According to DFT-r2SCAN, Zr$_2$Sc [R$\bar{3}$m] has a ΔH$_f$ of 0.05 eV/atom.
According to r²SCAN+rVV10, PdFr$_4$ [Cmcm] has a ΔH$_f$ of 0.06 eV/atom.